r²SCAN+rVV10 predicts that HoRbS2 in No. 166 has a mean Bader basin volume (Rb) of 26.9 Å³, a mean Bader basin volume (Ho) of 15.3 Å³ and a mean Bader basin volume (S) of 32.0 Å³.
DFT-r2SCAN gives CrGeMn2N in No. 115 a mean Bader basin volume (Cr) of 11.1 Å³, a mean Bader basin volume (Mn) of 11.0 Å³, a mean Bader basin volume (Ge) of 20.9 Å³ and a mean Bader basin volume (N) of 9.9 Å³.
DFT-r2SCAN gives AgAuGa2Sr in No. 44 a mean Bader basin volume (Sr) of 19.3 Å³, a mean Bader basin volume (Ag) of 21.9 Å³, a mean Bader basin volume (Au) of 28.1 Å³ and a mean Bader basin volume (Ga) of 19.9 Å³.
DFT-r2SCAN predicts that Sc4AuZnC2 in P-6m2 has a mean Bader basin volume (Sc) of 10.8 Å³, a mean Bader basin volume (Au) of 28.3 Å³, a mean Bader basin volume (Zn) of 28.3 Å³ and a mean Bader basin volume (C) of 17.9 Å³.